Calculated properties

* cubic ScAl (space group Pm-3m, no. 221), vacancy-mediated potassium diffusion, substitutional on the Sc site, paired with V_Sc: RPBE on r2SCAN geometries (remark: not checked against measurements; may not be converged with the cell's size) solute–vacancy binding energy (positive = attractive) 0.19 eV
* the reaction Ir(hfac)(CO)2(g) + O2(g) → Ir(s) + CF3CHO(g) + 3/2 CF2O(g) + 7/2 CO(g), hfac: hexafluoroacetylacetonate: optB88-vdW//rev-vdW-DF2 (remark: this method missed its lab check, putting depositions too far uphill) ΔE_rxn (electronic) -0.47 eV, free energy change of the reaction at 200 °C, 1 bar of each gas -3.96 eV, free energy change of the reaction at 300 °C, 1 bar of each gas -4.62 eV, free energy change of the reaction at 400 °C, 1 bar of each gas -5.27 eV
* corundum-type gallium oxide, substitutional arsenic impurity at the oxygen site (As_O), orientationally averaged, 1×10²⁰ cm⁻³ defects in the +5 charge state, As displaced on relaxation into an interstitial–vacancy-like pair, without phonon–carrier scattering: PBEsol (partly with r2SCAN force constants) + T-matrix and Boltzmann transport (remark: the same calculation in r2SCAN missed its lab check on dopants that give free carriers) lattice thermal conductivity at 300 K with defect scattering from the mass difference only 14.7 W/(m·K)
* the aqueous cleavage of the Si-O bond of SiF3-OAl(OH)2(H2O) (a cluster model of a silicate of Al) by water (helped by H3PO4), 3 further explicit waters, etchant at 1 mol/L, associative path: r2SCAN-D4/SMD//B3LYP-D4 (remark: this method missed its lab check; in ωB97M-V/SMD it lies below a neighboring minimum, so is no barrier from that side; includes the metal's uptake of water; the metal may hold too few waters; forms with a further bridge, which can be much lower, were left out) G_rel of the 3rd TS (H transfer, T = 25 °C, zero at separated reactants) -42.8 kJ/mol
* amorphous Al2O3 surface with 7.2 OH groups per nm², band of the bend of OH bonded to two Al (the 2nd highest in wavenumber of 4 such; one mode per cell) at the reacting site after the step O-H* + HfCl4 → O-HfCl3* + HCl, cell area 1.1 nm²: r2SCAN+rVV10 (remark: not checked against measurements; one small patch, and a learned potential made the glass; other bonds also changed, which the equation doesn't show; the product may have lower forms) out-of-plane IR intensity per cell 24 km/mol
* the gas-phase protolysis Sn(N(CH3)2)4 + CH3OH → Sn(N(CH3)2)3(CH3O) + HN(CH3)2: PBE0-D3(BJ)//ωB97X-D3(BJ) 298 K reaction enthalpy -25.0 kJ/mol
* baddeleyite-type hafnium oxide, substitutional yttrium impurity at the hafnium site adjacent to a substitutional sulfur impurity at the oxygen site (Y_Hf–S_O), charge 0, spin 1/2, on the O site with 3 Hf at a mean 2.08 Å, about C1 symmetry, nucleus: Hf with 6 O at 2.07 to 2.19 Å and 1 S at 2.46 Å, 2.46 Å from the atom with the most spin: DFT-HSE06 (remark: this charge is never the stable one) net unpaired spin inside the atomic Voronoi polyhedron -0.001 electrons, site-projected net spin of p character (PAW sphere) -0.001 electrons, d contribution to the site's PAW-sphere spin magnetisation -0.002 electrons
* hexagonal gallium nitride, substitutional sulfur impurity at the nitrogen site adjacent to a substitutional fluorine impurity at the nitrogen site (S_N–F_N), overall spin moment 1 μB when the defect charge is +2, 0 μB when it is +1: DFT-r2SCAN (remark: one charge is never the lowest (negative U); the pair isn't bound at some charges) mass-weighted structural difference ΔQ = (Σ mi ΔR_i²)^½ between charge states +2 and +1 3.56 amu^½ Å, peak atomic displacement for the +2/+1 charge-state pair 0.47 Å
* surface decomposition of CH3N(CH3)CH2C(CH3)O* to CH3CCH2N(CH3)CH3* + O* on the Al termination of NiAl(100): r2SCAN+rVV10//rev-vdW-DF2 (remark: not checked against measurements) ΔE of reaction with adsorbates at infinite separation -1.03 eV
* 4H-SiC slab with SiO2-covered polar surfaces, C atom (bonded to 1 C at 1.52 Å and 3 Si at 1.97 to 1.98 Å; 1.6 Å from the defect's centre; 5.9 Å into the 4H-SiC from the interface at the C face (000-1) of 4H-SiC) at a Si vacancy (charge +2; 6.4 Å into the 4H-SiC from the interface at the C face (000-1) of 4H-SiC) in a stack: HSE06 ΔSCF (remark: atoms' shifts narrowly missed their lab check; one small model of the interface; atoms move off their sites) C 1s binding energy shift with respect to the average in the interior of defect-free 4H-SiC 1.86 eV
* clean In0.5Ga0.5As(110), etch step *AsH + HCl(g) → Cl (on 1 In) + *AsH-H (HCl splitting its H-Cl bond; once the site has reacted with 1 HCl), 1.46 nm² surface cell: r2SCAN+rVV10 (remark: its k-points omit Γ, so the gap may be too wide; the alloy is an ordered stand-in) calculated electronic gap of the starting thin slab model, counting surface states 1.65 eV, calculated band gap of the thin slab at the transition state, including surface states 1.65 eV, calculated gap between the highest occupied and lowest unoccupied levels of the thin slab with adsorbed products, including surface states 1.59 eV
* Ge (Fd-3m) substitutionally doped with 1.4×10²¹ cm⁻³ Zn (3.12 at.%), regularly spaced neutral dopants, constrained to the pristine r2SCAN cell, no SO coupling, CBM assigned to the L point: TASK on r2SCAN geometries (remark: not checked against measurements) M_rms·V_cell for dopant scattering of holes (q = 0.78 Å⁻¹, states 0.40 eV from Ev) 170 eV Å³